{"compound": "slab model of the orthorhombic Pca21 ZrO2 (111) surface (free-standing, 6 cation layers)", "system": "polar axis c, with 1 × (OH⁻ added on the positive face and H⁺ added on the negative face), doped with 2 N for O and 1 O vacancy per 46 Å² cell, dopants in the outermost cation layer at the polarization's negative face", "method": "r²SCAN on r²SCAN+rVV10 geometries", "remark": "not checked against measurements; includes a lasting rearrangement of the host", "solution energy (taking up NH3 and giving off H2O) [eV per N]": 2.361}